crystal; symmetry; case; method; remark; isotropic ⁷³Ge hyperfine coupling a [MHz]; axial ⁷³Ge hyperfine coupling b (A∥ = a + 2b) [MHz]
zinc-blende SiGe; F-43m; Pd on Si's site, an ordered alloy, charge +1, spin 1/2, about C3v symmetry, nucleus: Ge with 3 Si at 2.39 Å and 1 Pd at 2.43 Å, with the most spin; hybrid DFT (HSE06); "sensitive to the k-mesh; the isotropic part lacks core polarization"; -51.5; -14.6
diamond-cubic germanium; -; Cu on a lattice site, at the measured lattice, charge -2, spin 1/2, about Cs symmetry, nucleus: Ge with 4 Ge at 2.45 Å, 4.09 Å from the atom with the most spin, mean of 3 alike; DD-PBE0 on HSE06 geometries; "probably depends on the cell's size; sensitive to the k-mesh; the isotropic part lacks core polarization"; -3.98; -1.12
β-Si3N4; P63/m; Ge on Si's site next to P on Si's site, charge 0, spin 1/2, about C1 symmetry, nucleus: Ge with 4 N at 1.86 to 2.02 Å, part of the defect and with the most spin; r2SCAN on HSE06 geometries; "this charge is never the stable one; the isotropic part lacks core polarization"; -686; -11.7
alpha-quartz GeO2; P3121; Mg on Ge's site, charge -1, spin 1/2, about C2 symmetry, nucleus: Ge with 4 O at 1.74 to 1.75 Å, 3.74 Å from the atom with the most spin, mean of 2 alike; r2SCAN on HSE06 geometries; the isotropic part lacks core polarization; 0.70; -0.04
2H-aluminium nitride; -; Al-site Ge adjacent to Al-site Ca, charge +1, spin 1/2, about C1 symmetry, nucleus: Ge with 4 N at 1.81 to 1.88 Å, part of the defect, 5.25 Å from the atom with the most spin; hybrid DFT (HSE06); the isotropic part lacks core polarization; -0.30; -0.04